Calculated properties

Formula	System	Method	Sc-N Wiberg bond order (bond to the leaving group)	Intrinsic atomic orbital charge on the central Sc [e]	Intrinsic atomic orbital charge on the leaving N [e]	Sc-O Wiberg bond order (forming bond)
first transition state in the aqueous cleavage of the Sc-N bond of Sc(OH)2(H2O)-NHSc(OH)2(H2O) (a cluster model of ScN) by H2O2 (keeping its O-O bond)	3 further explicit waters, etchant at 1 mol/L, a path on which the metal first binds the new group; at this point: Sc-O forms and H transfer	ωB97M-V/SMD//B3LYP-D4	0.47	1.40	-1.01	0.13